Si3Ge [C2/m] | DFT-HSE06 | computed band gap: 0.82 eV
ZnSiN2 [No. 156], +1.5% uniaxial strain along [11-20], other dimensions held | MACE-MPA-0 (machine-learned potential) | energy relative to the unstrained cell: 2.129 meV/atom | uniaxial stress, positive in tension: 4.117 GPa